Calculations on the Σ11(113) boundary of rhodium with N solute in interstice 1 with r2SCAN (relaxing) yield a per-defect segregation energy of -0.000708 eV, a grain boundary energy (GBE) of 0.487 J m⁻² and an excess volume of 0.582 angstrom. Calculations on a Σ13(320) grain boundary in Cu with S for its tight atom, in a 2-fold cell with PET-MAD (a learned potential) yield a per-defect segregation energy of -0.0884 eV, a grain boundary energy (GBE) of 0.802 J m⁻² and an excess volume of 0.536 angstrom. Calculations on a Σ5 twist (100) grain boundary in Co, second form, with S in hole 1 and S in hole 2 and B for its roomy atom with PET-OMATPES (a learned potential) yield a per-defect segregation energy of -1.66 eV, a grain boundary energy (GBE) of -0.967 J m⁻² and an excess volume of 1.10 angstrom. With r2SCAN meta-GGA, we obtain for a (10-13) GB in Ru with C, O and C interstitials at sites 1, 2 and 3 respectively a per-defect segregation energy of -0.827 eV, a grain boundary energy (GBE) of -0.99 J m⁻², an excess volume of 0.913 angstrom and a specific resistance of 1.028 fΩ m².